Calculated properties

a β-Ga2O3(001) slab in vacuum (6 cation layers, bulk space group C2/m) (indexed on a 12.2 × 3.0 × 5.8 Å cell, 2×1 cell, with 4 H2O taken up on each face per 37 Å² cell) was studied in PBEsol on r²SCAN+rVV10 geometries (remark: not checked against measurements), where its energy relative to the bulk β (C2/m) phase and free H2O at 0 K equals -178.1 meV per cation.